First-principles data

According to HSE06 on r2SCAN geometries, a Ga atom (bonded to 4 O; 3.54 Å from the defect) at an O vacancy holding two H (charge 0; as two H on metals; the missing O was bonded to 2 In, 1 Ga and 1 Zn; nearest metals In at 2.0 Å, Ga at 2.3 Å, In at 2.5 Å, Zn at 2.5 Å and Zn at 3.4 Å) in low-density amorphous InGaZnO4 (4.75 g/cm³) (remark: such values missed their lab check; a learned potential made the glass; the sign means little, as η is near 1) has a quadrupole coupling C_Q of ⁷¹Ga of -19.0 MHz.